First-principles data

Crystal, Symmetry, System, Method, Remark, Result
Pmc21 ScAlN2(010) [wurtzite (10-10)] on P42/nmc ZrO2(001), -, -, r²SCAN+rVV10, -, work of separation 2.07 J/m²; shortest distance across 2.06 Å; interface dipole -1.94 eV
nickel diantimonide (110) on top of copper gallium telluride (110), -, -, r²SCAN+rVV10, this method failed a lab check: work of separation, work of separation 0.919 J/m²
Rh3Si/a-HfO2, -, -, r²SCAN with HSE06 band edges, a learned potential made the glass; doubtful, hole barrier 3.33 eV
Zr3Ti2CuBi3, P63/mcm, (10-10) surface, r²SCAN+rVV10, -, work function 4.23 eV
2D heterostructure WSeTe/W0.25Mo0.75Te2, -, -, HSE06 with r²SCAN's spin-orbit shift, -, computed lower sheet's gap 1.33 eV; computed upper sheet's gap 1.49 eV
YZr4N4, I4/m, -, r²SCAN, -, net magnetic moment 0.00 μB/atom
iron diphosphide (010) on top of copper gallium sulfide (103), -, -, r²SCAN+rVV10, -, work of separation 0.983 J/m²; shortest distance across 2.20 Å; interface dipole -0.143 eV
Fm-3m Cu(110) on I-42m Cu2CdGeTe4(110), -, -, r²SCAN+rVV10, -, shortest distance across 2.43 Å; interface dipole -0.326 eV
gallium phosphide (100) on top of strontium tungstate (001), -, -, r²SCAN+rVV10, -, work of separation 0.880 J/m²; shortest distance across 2.07 Å; interface dipole 1.16 eV
"gold(111) on top of ferroelectric orthorhombic zirconia(100), fit 4", -, -, r²SCAN+rVV10, this method failed a lab check: work of separation, work of separation 0.679 J/m²
zinc metastannate (11-20) on top of strontium titanate (110), -, -, r²SCAN+rVV10, -, work of separation 2.84 J/m²; shortest distance across 1.90 Å; interface dipole 1.29 eV
Ga2AsP(001) [zincblende (100)] on top of strontium tungstate (001), -, -, r²SCAN+rVV10, -, work of separation 0.876 J/m²; shortest distance across 2.07 Å; interface dipole 1.18 eV
niobium-germanium(110) on top of tungsten carbide (10-10), -, -, r²SCAN+rVV10, -, work of separation 4.85 J/m²; shortest distance across 2.04 Å; contact potential -1.76 eV
zinc diarsenide (100) on top of CZTS(001), -, -, r²SCAN+rVV10 with HSE06 band edges, -, valence offset (film less substrate) 0.471 eV; conduction offset (film less substrate) 0.0212 eV
niobium(110) on top of gadolinium scandate (001), -, -, r²SCAN+rVV10, this method failed a lab check: work of separation, work of separation 2.26 J/m²
NaMgAs(001) on top of arsenic pentoxide (100), -, -, r²SCAN+rVV10, -, work of separation 1.47 J/m²; shortest distance across 2.08 Å; interface dipole -3.00 eV